GeInKO6Si (C2) / HSE06 hybrid DFT (remark: doubtful) / hole mass (harmonic mean over directions) 3.493 m_e